DFT results

We ran r2SCANh on Ga<sub>3</sub>As<sub>2</sub>Sb (space group P3m1, #156) (using the Al<sub>3</sub>As<sub>2</sub>Sb cell parameters) and found that its calculated band gap is 0.34 eV.
When Y<sub>2</sub>CuZnAs<sub>2</sub>O<sub>2</sub> (space group P-4m2, #115) (+0.8% (110) biaxial strain) is calculated with HSE06, the calculated band gap is 0.00 eV.
When TiIrAuCu (space group Pmmm, #47) is calculated with PET-OMAD-S (machine-learned potential), the bulk modulus B is 205 GPa.
When TaV<sub>3</sub> (space group Fm-3m, #225) is calculated with OFR2, the electronic density of states near the Fermi level (within about 0.2 eV) is 1.745 states/eV per atom and the Fermi velocity averaged over the Fermi surface is 3.745 10⁵ m/s.